Calculated properties

formula & symmetry & case & theory & cleaving energy [J m-2] \\
\hline
niobium disulfide & P6$_{3}$/mmc, #194 & 2D slab, 2L & PBE+D3(BJ) & 0.6 \\
ferrous chloride & R$\bar{3}$m, #166 & 2D slab, 3L & rev-vdW-DF2 & 0.2 \\